DFT results

With r2SCAN+rVV10//rev-vdW-DF2, we obtain for the reaction Ru(cyclo[CCHCHCHCH])(Cp)* → Ru(Cp)* + cyclo[CCHCHCHCH]* on Al-terminated RuAl(100) (remark: this method puts whole depositions too far uphill) a reaction energy (each species adsorbed separately) of 0.15 eV.
Calculations on one Kr atom in amorphous SiO2 with one OH group to six Si (modelled as Si36O75H6) (at one cell's lowest site, centred 3 Å from the nearest atom of the undisturbed glass, closest contact Kr to O 3.15 Å, at rest) with r2SCAN+rVV10 (remark: the glass is a bond-switching model) yield a Bader charge of Kr of 0.02 e, a largest displacement of an atom of the glass of 0.16 Å and a strain energy of the glass of 0.03 eV.
Calculations on F in place of O in the W(001)/Hf$_{0.5}$Zr$_{0.5}$O$_2$ (orthorhombic)/W(001) heterostructure (2.1 Å from the outermost atomic plane of the electrode at interface 1, coordinated by 2 Hf and 1 W, 7.5×10¹³ cm⁻²) with PBEsol (remark: one site in one model; the oxide holds a little charge at the Fermi level; only its sign was checked against measurements) yield a shift of the electron barrier (positive if the effective work function rises) of -0.05 eV.
With DD-r2SCAN, we obtain for the germanium-vacancy pair ($\mathrm{Ge_{Si}}$–$\mathrm{V_{Si}}$) in β-Si$_3$N$_4$ [#176] (most stable geometry for each charge state) (remark: not checked against measurements) a transition level above valence band (-1/-2) of 2.27 eV, a pressure coefficient of the transition level's height above the valence band (-1/-2) of 0 meV/GPa and a pressure coefficient of the transition level's depth below the conduction band (-1/-2) of 14 meV/GPa.